When the (100) surface of tetragonal AlBN2 (P-4m2) (9.8 Å thick film) is calculated with LAK (remark: doubtful: it includes the strain energy of another functional's geometry), the γ_surf is 1.92 J/m2. We ran GGA-PBEsol on the (110) surface of tetragonal Mg4ZrZn5 (P4/mmm) (9.1 Å thick film) and found that its DOS near EF (about ±0.2 eV) is 0.458 states/eV per atom. When iodine-site chlorine in orthorhombic ZrIBr2 (Amm2) (1 in every 8 substituted) is calculated with MS1 (remark: doubtful: it includes the strain energy of another functional's geometry), the substitutional energy is -0.98 eV. When tin-site beryllium in ilmenite CdSnO3 (1 in every 8 substituted) is calculated with GGA-PBEsol, the calculated largest eigenvalue gap in the neighborhood of the Fermi level is 1.019 eV and the calculated HOMO-LUMO energy gap ΔEHL is 0.058 eV. Experiment gives undoped CdSnO3 (ilmenite, R-3) a band gap of 3.07 eV.